Simulation summary

With r2SCAN, we obtain for the GaNiZn (110) surface in P42/mmc (no spin) a work function φ of 4.28 eV.
With RPBE, we obtain for the (10-14) surface of Pd2AgAu in R3m a surface formation energy of 0.80 J m-2.
Calculations on the L12 FePt3 (111) surface with r2SCAN (remark: on (111), S next to Fe and Pt, H to Pt) yield an adsorption energy ΔE_ads of H2S dissociated into neighboring fragments, calculated with r2SCAN of -2.19 eV.
With r2SCAN, we obtain for the Co5Ti (010) surface in Cmmm a surface formation energy of 2.33 J m-2.